crystal & space group & case & functional & remark & result & measured \\
\hline
monoclinic manganese iron cobalt silicide MnFe$_2$Co$_3$Si$_6$ & C2/m & - & PBEsol & - & DOS within ~0.4 eV of E$_F$ 0.561 states/eV per atom; spin polarization ratio near the Fermi energy 18.51 %; VRH shear modulus G 79.02 GPa; VRH Young's modulus 213.9 GPa; maximum zone-centre vibrational frequency of the computational cell 403.1 cm⁻¹; maximum local spin moment 0.385 Bohr magnetons & - \\
orthorhombic intermetallic TaPtAl$_2$ & Cmmm & - & PET-OMat-S (machine-learned potential) & - & maximum zone-centre vibrational frequency of the computational cell 324.8 cm⁻¹ & - \\
rhombohedral strontium gold germanide Sr$_2$Au$_3$Ge & R$\bar{3}$m & -1.5% (0001) biaxial strain & HISS & without LO-TO splitting & highest optical phonon frequency at Γ 154 cm⁻¹ & - \\
Sr4Zn2SbAsBi2 & Cm & - & r2SCAN & - & direction-averaged hole mass m$_h$ (harmonic mean) 0.148 m_e; maximum zone-centre vibrational frequency of the computational cell 218.8 cm⁻¹ & - \\
trigonal strontium gallium germanide SrGa$_2$Ge$_2$ & P$\bar{3}$m1 & - & r2SCAN & - & mass density 5.331 g/cm³; mean nearest-neighbour distance 2.669 Å; unit cell dimension a 4.235 Å; c 7.468 Å; mean bond length between the Ga site and its 4 nearest neighbours 2.578 Å & - \\
B8 barium monoxide & - & - & r2SCAN & - & unit cell dimension a 3.787 Å; c 6.617 Å; mass density 6.197 g/cm³; mean nearest-neighbour distance 2.742 Å; average bond length from Ba to its 6 closest atoms 2.742 Å & BaO (halite type, Fm-3m): density 6.02 g/cm³ \\
tetragonal BeGeAs$_2$ & I$\bar{4}$2d & - & PET-OMAD-S (machine-learned potential) & - & elastic modulus C$_{44}$ 59.67 GPa; Poisson's ratio (Hill) 0.225; v$_L$ (polycrystal) 5.190 km s⁻¹; transverse acoustic velocity v$_T$ in polycrystalline form 3.092 km s⁻¹; Debye temperature from elastic constants 377.9 K & - \\
omega-phase titanium & - & -2.4% axial strain in the [1$\bar{1}$00] direction & HSE06 & without LO-TO splitting & highest optical phonon frequency at Γ 253 cm⁻¹ & - \\
cubic barium gold bismuth antimonide Ba$_4$Au$_4$BiSb$_3$ & P$\bar{4}$3m & - & HSE06 & - & atomic volume 32.4 Å^3/atom & - \\
Sn4AsI5 & C2/m & - & HSE06 & - & atomic volume 38.4 Å^3/atom & - \\
orthorhombic scandium gallium aluminum nitride ScGaAl$_2$N$_4$ & Pmm2 & -1% (001) biaxial strain & mBEEF & - & atomic volume 11.5 Å^3/atom & - \\
10H-silicon carbide & P3m1 & +0.5% axial strain in the [0001] direction & PBEsol & - & strain-induced change in total energy 0.428 meV per atom; σ (uniaxial, tension positive) 2.647 GPa & - \\
Ti6InGaN2 & Fm-3m & - & PET-OMAD-S (machine-learned potential) & - & atomic volume 13.9 Å^3/atom & - \\
monoclinic AgSeO3 & No. 11 & +4.5% (001) biaxial strain & HSE06 & - & lowest zone-center optical phonon frequency (negative if imaginary) -310.9 cm⁻¹ & - \\
tetragonal magnesium lead mercury sulfide MgPbHg$_2$S$_4$ & I$\bar{4}$2m & - & PBEsol & - & lowest zone-center optical phonon frequency (negative if imaginary) 19.31 cm⁻¹; direction-averaged optical dielectric constant 7.215; mean long-wavelength refractive index 2.686 & - \\
tetragonal lithium zinc indium oxide LiZn$_2$InO$_4$ & I$\bar{4}$2m & - & r²SCAN+D3(BJ) & - & calculated band-gap energy 1.55 eV & - \\